Calculated properties

Task: estimate the DFT-r2SCAN result for GaAlO3 in No. 33.
Answer: high-frequency dielectric constant 3.43, lowest zone-center optical phonon frequency 96 cm⁻¹ and frequency of the highest optical mode at the Γ point (LO–TO splitting included) 882 cm⁻¹

Q: What does r2SCAN+U give for Tl2W3O12 in No. 60?
A: The density is 5.74 g/cc and the energy above the convex hull of competing phases is 73 meV/atom.

Q: What does DFT-r2SCAN give for Zr2TiPb2C2 in No. 164?
A: The mean atomic volume is 18 A^3/atom.

Task: estimate the DFT-r2SCAN result for a neutral N-site vacancy (v(N)) in Al35VN36 in No. 156.
Answer: change in net magnetic moment per vacancy 1 μ_B

Q: What does DFT-PBEsol give for V5HTe4 in I4/m?
A: The ΔEf is -0.3 eV/atom.

Task: estimate the DFT-r2SCAN result for Y15CuTi15MoO56 in No. 5.
Answer: mean atomic volume 12 A^3/atom

Task: estimate the DFT-r2SCAN result for a ZrPd2(103) slab in No. 139.
Answer: E_surf 1.8 J/m²

Q: What does DFT-HSE06 give for LiCu2PS4 in I-42m?
A: The theoretical bandgap is 3.0 eV.

Task: estimate the DFT-r2SCAN result for Na3Sr2SbO6 in No. 70.
Answer: modulus of elasticity in shear 51 GPa and modulus of elasticity 128 GPa

Task: estimate the DFT-r2SCAN result for a MgNbRhZn(210) slab in No. 216 (remark: may be polar).
Answer: E_surf 1.8 J/m²

Q: What does DFT-r2SCAN give for SrLaGaTiO6 in No. 146?
A: The density is 6.18 g/cc, the energy above the convex hull of competing phases is 3 meV/atom and the crystal binding energy relative to isolated atoms is 6.24 eV/atom.

Q: What does HSEsol give for SrMg16Zn15Te32 in No. 111?
A: The mean atomic volume is 31 A^3/atom.

Q: What does DFT-r2SCAN give for SrCaZr10Bi2N5 in No. 63?
A: The density is 6.64 g/cc, the energy above the convex hull of competing phases is 42 meV/atom, the crystal binding energy relative to isolated atoms is 5.97 eV/atom and the density of states at the Fermi energy is 0.50 per eV per atom.

Task: estimate the DFT-r2SCAN result for a Hf7Pd35Te12(010) slab in No. 12.
Answer: E_surf 0.1 J/m²

Task: estimate the r2SCAN+rVV10 result for RaTi3Bi5 in No. 191.
Answer: modulus of elasticity in shear 14.3 GPa and modulus of elasticity 39 GPa

Q: What does r2SCANh give for a neutral O-site vacancy (VO) in SrLa3Al4O12 in No. 123?
A: The change in net magnetic moment per vacancy is 0.00 μ_B.